DFT results

compound; space group; functional; formation energy per atom [eV per atom]
MnFePtNi; P4mm; MACE-MPA-0 (machine-learned potential); -0.1